Simulation summary

Compound & Symmetry & Case & Method & Remark & Nearest-neighbor Pd-La distance (charge state -2) [angstrom] \\
\hline
cubic La2O3 & Ia-3 & interstitial Pd & DFT (r2SCAN) & the guest may have taken a host atom's site & 2.68 \\